crystal; space group; functional; result
Y2RuB6; Pbam, no. 55; r2SCAN meta-GGA; mean interband ε2 from 800 to 2500 nm 11
Ca2Mg3Au2Ga; Cm, no. 8; r2SCAN meta-GGA; states at Fermi level with spin-orbit coupling 0.46 per eV per atom
TiCrCo; Imma, no. 74; r2SCAN meta-GGA; "electrons per atom (filled shells, Ti 3d) 2.9; band centre from the Fermi level (filled shells, Ti 3d) -1.86 eV; electrons per atom (filled shells, Cr 3d) 5.2; band centre from the Fermi level (filled shells, Cr 3d) -2.25 eV; electrons per atom (filled shells, Co 3d) 7.8; band centre from the Fermi level (filled shells, Co 3d) -2.34 eV"
BiMn2GaS6; P2_1/m, no. 11; r2SCAN meta-GGA; volume 22 Å³ per atom